Computed values

We ran DFT (PBEsol) on a neutral zirconium vacancy in tetragonal Zr₂TiGe₂ (space group P4/mbm) (30 atoms per supercell, pure elements as reference) and found that its formation energy is 3.7 eV.
We ran PET-OMAD-S (machine-learned potential) on the (010) surface of YScTe3 (space group P21/m) (4.2 Å film) and found that its surface energy is 0.4 J/m2.
We ran r²SCAN+SOC on zinc at the gold position (site 2 of 3) in orthorhombic La₂Au₄Ga₃Al (space group C222) (on 1 of 12 sublattice sites) (remark: doubtful: it includes the strain energy of another functional's geometry) and found that its substitution energy is 0.4 eV.
When a (11-20) slab of trigonal Ti₃Cu₄Al₂ (space group P-3m1) (6.4 Å thick) is calculated with SevenNet-l3i5 (machine-learned potential), the surface energy is 1.5 J/m2.